Simulation summary

Ir2Nb (space group I4/mmm) by PET-OMat-S (machine-learned potential) → energy of formation -0.18 eV per atom
ZnCuPtTi (space group I-4m2) by DFT-HSE06 (remark: doubtful: it includes the strain energy of another functional's geometry) → energy of formation -0.58 eV per atom
Ru3Ir5 (space group P4/mmm) by DFT-HSE06 → energy of formation -0.03 eV per atom
Zn4AuPt3 (space group P4/mmm) by DFT-r2SCAN → energy of formation -0.52 eV per atom
MAX-phase Ti2GeC by vdW-DF2 → energy of formation -0.73 eV per atom
W2Ti2Te5Se3 (space group Pm) by BEEF-vdW (remark: doubtful: it includes the strain energy of another functional's geometry) → energy of formation -0.44 eV per atom
CsLiAuBi (space group Ama2) by DFT-r2SCAN → energy of formation -0.45 eV per atom
Ba3Au2Zn2As4 (space group P-3m1) by TPSS (remark: doubtful: it includes the strain energy of another functional's geometry) → energy of formation -0.79 eV per atom
IrRbS2 (space group R-3m) by DFT-PBEsol → energy of formation -0.75 eV per atom
Sn4Cr (space group Im-3m) by DFT-PBEsol → energy of formation 0.13 eV per atom
InAuS2 (space group P-4m2) by DFT-PBEsol → energy of formation -0.28 eV per atom
InGa3BP5 (space group R3m) by MACE-MPA-0 (machine-learned potential) → energy of formation -0.17 eV per atom